First-principles data

Within r2SCAN meta-GGA, B2P2O7F2 (P3) is found to have a compression modulus of 33 GPa.

Within r2SCAN+DMFT at 600 K with no U on the anions, paramagnetic, from the conductivity under 0.5 eV, Ti8CN4 (No. 115) is found to have a ħω_p (DMFT, σ(ω) integrated from 0 to 0.5 eV) of 3.72 eV.

LiAl4O5(OH)3 (Cm) was studied in HSE06 hybrid DFT, where its theoretical minimum vertical gap between the valence and conduction bands equals 7.83 eV.

Within vdW-DF-cx, LiTlS (No. 166) is found to have a net spin moment of 0.00 Bohr magnetons per atom.

Within r2SCAN meta-GGA, Sc6AlB8O3 (No. 164) is found to have a theoretical band-gap energy of 0.00 eV.

Within AMSET (on r2SCAN's bands), CaO (No. 194) (wavelength: 193, thickness: 2000, diameter: 50, bias: 3, gap: HSE06, bands: semilocal) is found to have an electron mobility (μe) in the PD of 102.7 cm²/Vs and a photodiode hole mobility μh of 26.5 cm²/Vs.

Within r2SCAN+rVV10, tetragonal PbTiO3 (No. 99) is found to have a dn_avg/dP of 35.70 10⁻³ per GPa, a maximum stress-optic coefficient of 8.87 per TPa, a maximum acousto-optic figure of merit M2 for longitudinal waves of 74.69 10⁻¹⁵ s³/kg and a largest Brillouin scattering figure of merit n⁷p²/ρv of 1427 10⁻⁹ m² s/kg.

Within r2SCAN meta-GGA, the (0001) surface of BeBCN3 (P63/m) is found to have an E_vac − E_VBM of 6.00 eV.

PdH (No. 160) was studied in r2SCAN meta-GGA, where its net spin moment equals 0.00 Bohr magnetons per atom.

Within AMSET without the carriers' screening of phonons (r2SCAN's bands fitted to HSE06's, with spin-orbit coupling), ZnSb2 (P21/c) (temperature: 300, bands: hse06, carriers: holes, doping: 19) is found to have a hole mobility at 300 K (AMSET) of 655 cm²/Vs, a μh (AMSET, 300 K, second-best axis) of 404 cm²/Vs, a POP share of the total hole scattering rate at 300 K (pure crystal) of 75 %, an intrinsic hole–polar-phonon scattering rate at 300 K of 8.0 per ps, an AMSET-calculated mobility at 300 K for a hole concentration of 10¹⁹ cm⁻³ of 276 cm²/Vs and a hole conductivity σp from AMSET (10¹⁹ holes/cm³, 300 K) of 443 S/cm.

Within r2SCAN meta-GGA, a (11-1)-oriented surface of Sr2La2Ge2O9 (No. 14) is found to have a surface energy σ of 0.95 J/m².

Ag2Mg2Fe(PO4)3 (C2/c) (temperature: 300) was studied in r2SCAN+U (remark: without scattering by spins), where its largest eigenvalue of κ_lat (r2SCAN+U, phonon BTE, T = 300 K) equals 2.11 W/m·K, its κl,avg (300 K, isotopically pure, BTE, r²SCAN+U) equals 1.75 W/m·K, its r2SCAN+U phonon thermal conductivity in the a direction at 300 K from Boltzmann transport theory equals 1.90 W/m·K, its b-axis κL at 300 K from the phonon BTE with r2SCAN+U equals 1.22 W/m·K and its κL along c at 300 K (r2SCAN+U, phonon BTE) equals 2.07 W/m·K.

Within r2SCAN meta-GGA, a (001)-oriented surface of BaOs2Si2 (No. 139) is found to have a surface energy σ of 0.95 J/m².

Cs2GaP (No. 69) was studied in r2SCAN meta-GGA, where its net spin moment equals 0.00 Bohr magnetons per atom.

BaPrCuS3 (No. 63) was studied in r2SCAN+rVV10, where its crystallographic density Dx equals 4.97 g/cm3 and its energy relative to the most stable decomposition products equals -52 meV atom⁻¹.

Within r2SCAN meta-GGA, Rb3K3NaMg7H8F13 (Pmm2) is found to have a cell volume per atom of 12.9 Å³ per atom.

Measurements on Cu2S (phase not stated) find a thermal conductivity of 0.00418 W/(cm K), or 0.418 W/(m K) (293.2 K). Within Boltzmann equation in r2SCAN, Cu2S (P43212) (temperature: 300) is found to have an average lattice thermal conductivity at 300 K from the Boltzmann transport equation with r2SCAN of 1.11 W/m·K, a 300 K lattice thermal conductivity (LTC) in the lowest-κ direction from r2SCAN Boltzmann transport calculations of 0.91 W/m·K, a lattice thermal conductivity anisotropy ratio κ_max/κ_min at 300 K (BTE, r2SCAN) of 1.33, an average phonon broadening relative to mode frequency at 300 K from the BTE with the r2SCAN functional of 6.20 % and a ratio of coherence conductivity κc to total lattice thermal conductivity κL at 300 K (BTE with the r2SCAN functional) of 20.16 %.

CaSnN2 (No. 141) was studied in r2SCAN+rVV10, where its compression modulus equals 142 GPa.

The (11-23) surface of Sr3Mg6Sn2Si3 (P63/m) was studied in r2SCAN meta-GGA, where its surface energy σ equals 0.76 J/m².

Within r2SCAN meta-GGA, Tl2AlGe4BO12 (No. 82) is found to have a formation energy of -1.94 eV/atom.

LaAuBi2 (No. 129) was studied in HSE06 with spin-orbit coupling, where its energy gap Eg from HSE06 with spin-orbit interaction equals 0.00 eV, its E_inv (HSE06, negative for inverted bands) equals -2.14 eV and its topologically nontrivial band gap calculated with HSE06 equals 0.00 eV.

Be5CO5 (No. 31) was studied in r2SCAN meta-GGA, where its cell volume per atom equals 7.4 Å³ per atom.

Within r2SCAN, for the best-conducting or the mean polarisation, HfNb3S8 (No. 10) (remark: above a zero of ε1 at 0.87 eV that is too damped to count) is found to have a ħω_p of the lowest plasmon (most conductive polarisation or polarisation average) of 21.33 eV.

Within r2SCAN meta-GGA, BeSiS3 (No. 53) is found to have a theoretical minimum vertical gap between the valence and conduction bands of 3.26 eV.